DFT results

At the r2SCAN level, BaIn(BF4)F2 in No. 1 shows a mean Bader basin volume V_Bader of Ba of 24.2 Å^3, a mean Bader basin volume V_Bader of In of 29.9 Å^3, a mean Bader basin volume V_Bader of B of 1.0 Å^3 and a mean Bader basin volume V_Bader of F of 14.9 Å^3. According to r2SCAN, Ba2Mn2P2N in C2/m has a mean Bader basin volume V_Bader of Ba of 25.8 Å^3, a mean Bader basin volume V_Bader of Mn of 12.6 Å^3, a mean Bader basin volume V_Bader of P of 28.6 Å^3 and a mean Bader basin volume V_Bader of N of 15.4 Å^3. According to r2SCAN, LaNiP in P63/mmc has a mean Bader basin volume V_Bader of La of 20.8 Å^3, a mean Bader basin volume V_Bader of Ni of 15.3 Å^3 and a mean Bader basin volume V_Bader of P of 21.4 Å^3. According to r2SCAN+U+rVV10, V2(OH)2BrCl in No. 156 has a mean Bader basin volume V_Bader of V of 11.2 Å^3, a mean Bader basin volume V_Bader of O of 15.3 Å^3, a mean Bader basin volume V_Bader of H of 2.3 Å^3, a mean Bader basin volume V_Bader of Br of 27.5 Å^3 and a mean Bader basin volume V_Bader of Cl of 24.5 Å^3. At the r2SCAN level, Lu2OsB6 in No. 55 shows a mean Bader basin volume V_Bader of Lu of 11.9 Å^3, a mean Bader basin volume V_Bader of Os of 15.7 Å^3 and a mean Bader basin volume V_Bader of B of 8.7 Å^3. At the r2SCAN level, YMgCo2Ni2 in Imm2 shows a mean Bader basin volume V_Bader of Y of 14.3 Å^3, a mean Bader basin volume V_Bader of Mg of 6.0 Å^3, a mean Bader basin volume V_Bader of Co of 16.1 Å^3 and a mean Bader basin volume V_Bader of Ni of 16.7 Å^3. According to r2SCAN+rVV10, PdBi2 in No. 139 has a mean Bader basin volume V_Bader of Pd of 19.0 Å^3 and a mean Bader basin volume V_Bader of Bi of 27.4 Å^3. At the r2SCAN level, Zn6Ga5Al in No. 12 shows a mean Bader basin volume V_Bader of Zn of 15.6 Å^3, a mean Bader basin volume V_Bader of Ga of 17.1 Å^3 and a mean Bader basin volume V_Bader of Al of 12.6 Å^3. According to r2SCAN+rVV10, CaC18 in No. 189 has a mean Bader basin volume V_Bader of Ca of 16.1 Å^3 and a mean Bader basin volume V_Bader of C of 8.9 Å^3. At the r2SCAN+rVV10 level, AgCr2Te4 in Fd-3m shows a mean Bader basin volume V_Bader of Ag of 24.3 Å^3, a mean Bader basin volume V_Bader of Cr of 12.3 Å^3 and a mean Bader basin volume V_Bader of Te of 34.3 Å^3. At the r2SCAN level, MnPdSi in No. 62 shows a mean Bader basin volume V_Bader of Mn of 11.5 Å^3, a mean Bader basin volume V_Bader of Pd of 17.4 Å^3 and a mean Bader basin volume V_Bader of Si of 13.5 Å^3. According to r2SCAN, Ti5Nb2Rh in No. 42 has a mean Bader basin volume V_Bader of Ti of 12.5 Å^3, a mean Bader basin volume V_Bader of Nb of 22.2 Å^3 and a mean Bader basin volume V_Bader of Rh of 25.1 Å^3. At the r2SCAN level, V2CoAl in No. 139 shows a mean Bader basin volume V_Bader of V of 12.4 Å^3, a mean Bader basin volume V_Bader of Co of 16.7 Å^3 and a mean Bader basin volume V_Bader of Al of 9.0 Å^3. At the r2SCAN level, ScNi2Ge3 in No. 139 shows a mean Bader basin volume V_Bader of Sc of 11.5 Å^3, a mean Bader basin volume V_Bader of Ni of 14.2 Å^3 and a mean Bader basin volume V_Bader of Ge of 17.7 Å^3. According to r2SCAN, AgMgAlCl6 in No. 163 has a mean Bader basin volume V_Bader of Ag of 20.0 Å^3, a mean Bader basin volume V_Bader of Mg of 5.5 Å^3, a mean Bader basin volume V_Bader of Al of 4.2 Å^3 and a mean Bader basin volume V_Bader of Cl of 28.4 Å^3. According to r2SCAN, Fe4Pd3Pt2 in No. 12 has a mean Bader basin volume V_Bader of Fe of 10.6 Å^3, a mean Bader basin volume V_Bader of Pd of 15.5 Å^3 and a mean Bader basin volume V_Bader of Pt of 18.3 Å^3. At the r2SCAN level, Zr2Mn3Fe in C2 shows a mean Bader basin volume V_Bader of Zr of 15.5 Å^3, a mean Bader basin volume V_Bader of Mn of 15.9 Å^3 and a mean Bader basin volume V_Bader of Fe of 16.6 Å^3. At the r2SCAN+U level, Na2UCl6 in No. 136 shows a mean Bader basin volume V_Bader of Na of 9.5 Å^3, a mean Bader basin volume V_Bader of U of 19.1 Å^3 and a mean Bader basin volume V_Bader of Cl of 36.1 Å^3. At the r2SCAN level, Mg2B2O5 in No. 1 shows a mean Bader basin volume V_Bader of Mg of 5.0 Å^3, a mean Bader basin volume V_Bader of B of 1.4 Å^3 and a mean Bader basin volume V_Bader of O of 15.3 Å^3. According to r2SCAN, ZrCoGa in P-62m has a mean Bader basin volume V_Bader of Zr of 14.2 Å^3, a mean Bader basin volume V_Bader of Co of 15.9 Å^3 and a mean Bader basin volume V_Bader of Ga of 17.7 Å^3. At the r2SCAN+U level, Co3Mn5O16 in No. 8 shows a mean Bader basin volume V_Bader of Co of 6.7 Å^3, a mean Bader basin volume V_Bader of Mn of 6.7 Å^3 and a mean Bader basin volume V_Bader of O of 11.3 Å^3. At the r2SCAN level, Y2Au3Al6 in P-62m shows a mean Bader basin volume V_Bader of Y of 16.3 Å^3, a mean Bader basin volume V_Bader of Au of 37.0 Å^3 and a mean Bader basin volume V_Bader of Al of 12.1 Å^3. According to r2SCAN, La3Zn in No. 123 has a mean Bader basin volume V_Bader of La of 33.5 Å^3 and a mean Bader basin volume V_Bader of Zn of 29.0 Å^3. At the r2SCAN level, Sc5Pt6Al in No. 71 shows a mean Bader basin volume V_Bader of Sc of 9.9 Å^3, a mean Bader basin volume V_Bader of Pt of 24.9 Å^3 and a mean Bader basin volume V_Bader of Al of 7.2 Å^3. At the r2SCAN+rVV10 level, In6IBr5 in No. 12 shows a mean Bader basin volume V_Bader of In of 29.7 Å^3, a mean Bader basin volume V_Bader of I of 47.1 Å^3 and a mean Bader basin volume V_Bader of Br of 36.3 Å^3. According to r2SCAN, Sr2Au3Zn2 in No. 63 has a mean Bader basin volume V_Bader of Sr of 18.8 Å^3, a mean Bader basin volume V_Bader of Au of 30.1 Å^3 and a mean Bader basin volume V_Bader of Zn of 17.1 Å^3. According to r2SCAN, K7BaY2B15O30 in No. 155 has a mean Bader basin volume V_Bader of K of 20.8 Å^3, a mean Bader basin volume V_Bader of Ba of 26.9 Å^3, a mean Bader basin volume V_Bader of Y of 12.9 Å^3, a mean Bader basin volume V_Bader of B of 1.6 Å^3 and a mean Bader basin volume V_Bader of O of 17.4 Å^3. According to r2SCAN+rVV10, Ba4TiBi4 in No. 218 has a mean Bader basin volume V_Bader of Ba of 32.3 Å^3, a mean Bader basin volume V_Bader of Ti of 13.8 Å^3 and a mean Bader basin volume V_Bader of Bi of 58.6 Å^3. At the r2SCAN level, Sr6Zn2Bi in Immm shows a mean Bader basin volume V_Bader of Sr of 30.6 Å^3, a mean Bader basin volume V_Bader of Zn of 47.4 Å^3 and a mean Bader basin volume V_Bader of Bi of 69.4 Å^3. At the r2SCAN+rVV10 level, P in Pmna shows a mean Bader basin volume V_Bader of P of 20.9 Å^3. At the r2SCAN+U level, FrFeF6 in No. 166 shows a mean Bader basin volume V_Bader of Fr of 39.7 Å^3, a mean Bader basin volume V_Bader of Fe of 5.6 Å^3 and a mean Bader basin volume V_Bader of F of 16.5 Å^3. According to r2SCAN, LaPdSi in No. 14 has a mean Bader basin volume V_Bader of La of 21.8 Å^3, a mean Bader basin volume V_Bader of Pd of 22.7 Å^3 and a mean Bader basin volume V_Bader of Si of 20.5 Å^3.